Ir(CH2CHCH)(CO)3* dissociation into Ir(CO)3* and CH2CHCH* on Ir(111); optB88-vdW//rev-vdW-DF2 (remark: this method puts whole depositions too far uphill); reaction energy (each species adsorbed separately) -0.56 eV
an extra Ni atom in amorphous SiO2, charge -1, Fermi level at mid-gap, mean over cells' lowest sites; r2SCAN (remark: not checked against measurements; a learned potential made the glass); solution energy (against bulk Ni) 4.58 eV; solution energy (against a free Ni atom) -0.02 eV
unsupported (111) nanosheet comprising 8 cationic layers of orthorhombic Pca21-HfO2, P ∥ c, 4 H2O(ads) per face, 45 Å² cell; r2SCAN+rVV10 (remark: not checked against measurements; some molecules are loosely bound and turn easily; sensitive to the arrangement of H); vacuum level at the polarization's positive face minus that at its negative face -3.19 eV; change in ionisation energy from the bare film (from the bulk band edge, mean of both faces) -1.54 eV
adsorbed H2O2 on the NH-terminated TiN(111) surface, with NH groups occupying all of the next N positions, molecular adsorbate, areal density 1.08 nm⁻²; r2SCAN+rVV10 (remark: not checked against measurements; an idealized termination; at best metastable, as a reacted form is lower in r2SCAN+rVV10); adsorption energy (negative if bound) -0.49 eV
bixbyite In2O3, nitrogen interstitial defect (N(i)), charge 0, spin 1/2, about C1 symmetry, nucleus: O with 4 In at 2.13 to 2.24 Å, 2.88 Å from the atom with the most spin; DD-PBE0 on HSE06 geometries; isotropic ¹⁷O hyperfine coupling a -5.61 MHz; axial ¹⁷O hyperfine coupling b (A∥ = a + 2b) -3.17 MHz; quadrupole coupling eQVzz/h of ¹⁷O 1.61 MHz; net spin on the atom (in its Voronoi cell) 0.017 electrons
ReAl6 [Cmcm], aluminum-site vacancy (V(Al)), aluminum site at Wyckoff position 8e; PBEsol + dilute-defect thermodynamics (remark: not checked against measurements); effective formation energy at low temperature (stoichiometric crystal) 2.05 eV
gas-phase reaction CoBr2 + H2 → CoHBr + HBr; ωB97M-V//PBE0-D3(BJ) in PySCF (remark: not checked against measurements; the saddle lies below the separated products; oxidative addition wasn't searched); activation enthalpy at 298 K (one step, from separated reactants) 138.2 kJ/mol
OH-terminated amorphous InGaZnO4 (6.9 OH nm⁻²), reaction O-H* + HfCl4 → O-HfCl3* + HCl at a full inhibitor layer of butanethiol (bound by BuSH + OH* → C4H9S* + H2O; 5.2 per nm²), less one molecule per cell,, 1.16 nm² surface unit cell, gas-phase pressure of 10 Pa; transition-state theory on rev-vdW-DF2//r2SCAN+rVV10 (remark: not checked against measurements; from a constrained structure, not a true saddle; one patch of a glass that a learned potential made; the separated products may be too high; the slab has a lower form; the true top may be higher; with estimated vibrations); log10 of the net rate per site in s⁻¹, ignoring competing reactions (150 °C) -1.8; log10 of the net rate per site in s⁻¹, ignoring competing reactions (250 °C) -1.8; log10 of the net rate per site in s⁻¹, ignoring competing reactions (350 °C) -1.9